PbHf(AsO₄)₂ in No. 12 by r2SCAN shifted to the HSE06 gap → threshold energy for direct absorption of 1 per micrometer 5.61 eV, computed absorption onset relative to the band gap 0.29 eV, threshold energy for direct absorption of 10 per micrometer 5.86 eV, absorption coefficient at 589 nm from direct transitions 0.00 per μm, ideal solar cell efficiency for a 0.5 μm thick absorber with direct absorption only 0.0 %
Ca₂Ag₄ZnGa₃ in No. 115 by r2SCAN → absorptive part of the interband relative permittivity at 3 eV 3.4, absorptive part of the interband relative permittivity at 5 eV 4.5
CaYPt₁₀ in No. 47 by r2SCAN → hyperbolic bandwidth 0.00 eV, average interband contribution to Im(ε) in the 800–2500 nm range 50
Li₅SnAs₃ in No. 15 by r2SCAN → centre of gravity of the occupied As 4p states with respect to the Fermi energy -1.73 eV